compound  symmetry  system  method  remark  ¹³C hyperfine A-tensor eigenvalue closest to zero [MHz]  ¹³C hyperfine tensor eigenvalue with the second-largest absolute value [MHz]  A(¹³C) principal value (largest in magnitude) [MHz]  part of the ¹³C hyperfine constant a_iso due to core-electron spin polarization [MHz]
3C-silicon carbide  F-43m, #216  Fe dopant on a Si site (Fe_{Si}), 3C polytype, charge +2, spin 1, about Td symmetry, nucleus: C with 4 Si at 1.87 to 1.90 Å, 3.62 Å from the atom with the most spin, mean of 12 alike  HSE  may be spin-contaminated  0.00  -0.25  1.72  0.12
C  Fd-3m  Be on C's site next to S on C's site, charge -1, spin 1/2, about Cs symmetry, nucleus: C with 3 C at 1.51 Å and 1 Be at 1.61 Å, 2.54 Å from the atom with the most spin  HSE  -  23.7  23.9  29.0  -1.08